DFT results

compound & space group & functional & computed smallest direct gap [eV] \\
\hline
trigonal AlHgSCl & P3m1, no. 156 & LDA & 1.624 \\